Calculated properties

Q: What does DFT (r2SCAN) give for an interstitial F atom (F$_{i}$) in RuAlO$_{4}$ [P2$_{1}$/c] (remark: with one O atom pushed out of its site)?
A: The relaxation volume Ω$_{rel}$ of an interstitial fluorine atom is 9.1 Å³.